DFT results

MgGaSbS (space group R3m) (on the lattice of CdGaSbS) was studied in HSE06, where its theoretical smallest valence-to-conduction band gap at the same k-point equals 1.508 eV.
Mg8SeTe7 (space group Pmm2) was studied in HSE06, where its theoretical smallest valence-to-conduction band gap at the same k-point equals 3.047 eV and its harmonic mean of the directional hole effective masses equals 0.448 m_0.
Within HSE06, Ge3SeTe2 (space group Pmmn) (-1% biaxial strain in the (100) plane) is found to have a theoretical smallest valence-to-conduction band gap at the same k-point of 0.665 eV, an energy relative to the unstrained structure of 1.468 meV per atom and a ⟨σ$_{∥}$⟩ (tension positive) of -0.771 GPa.
Within HSE06, LiLa$_{2}$TaO$_{6}$ (space group P2$_{1}$/c, no. 14) (at 3 GPa) is found to have a theoretical smallest valence-to-conduction band gap at the same k-point of 5.663 eV.
SrTaCl$_{7}$ (space group P2$_{1}$/m, no. 11) was studied in r²SCAN0, where its theoretical smallest valence-to-conduction band gap at the same k-point equals 4.516 eV.
alpha-ruthenocene (C$_{10}$H$_{10}$Ru) (strained +4.5% in shear between [100] and [001]) was studied in TASK, where its theoretical smallest valence-to-conduction band gap at the same k-point equals 4.232 eV.
In experiments on unstrained CuAlTe2 (I-42d), the band gap is 2.06 eV (approximate). Within B3LYP, chalcopyrite CuAlTe$_{2}$ (uniaxial [001] strain of -0.75%) is found to have a theoretical smallest valence-to-conduction band gap at the same k-point of 2.523 eV.
CaPbAg4Ge2S8 (space group P222) was studied in rev-vdW-DF2, where its theoretical smallest valence-to-conduction band gap at the same k-point equals 0.428 eV.